First-principles data

## ScHfN₂ [#166]
r²SCAN results
ρ: 9.10 g/cm³
formation energy with respect to competing phases: -3 meV/atom
cohesive energy (E_coh): 7.10 eV atom⁻¹
total DOS at the Fermi energy: 0.22 per eV per atom

## FeCo₅Ga₂ [#139]
r²SCAN results
largest atomic magnetic moment: 3.04 μ_B
spontaneous magnetization: 1.37 T
Fermi-level spin polarization magnitude: 17 %
energy advantage of parallel spin alignment over the best alternative arrangement: 22 meV per magnetic atom